| compound | symmetry | method | bulk modulus [GPa] |
|---|---|---|---|
| Cu2 Fe1 Ga4 | I4/mmm, No. 139 | PET-OMat-S (machine-learned potential) | 106 |
| Mg2 Pb2 Sr1 | I4/mmm, No. 139 | HISS | 32 |
| Sr2ScO4 | I4/mmm | GGA-PBEsol | 109 |
| As1 Sb1 Sn1 Zn1 | Cc, No. 9 | PET-MAD-S 1.6 (machine-learned potential) | 51 |